Computed values

substitutional H at the O site in an amorphous HfO2 stack between TiN(001) electrodes with 5.2 extra O/nm², within the amorphous HfO2 layer, d = 9.5 Å from the electrode's outermost plane, interface 1, 4 Hf neighbours, 8.6×10¹³ cm^-2 by HSE (remark: one site in one model; includes a wider rearrangement of the stack; not checked against measurements) -> formation energy with the electron reservoir at the electrode Fermi level and H2 and O2 molecules as the atomic reservoirs 4.11 eV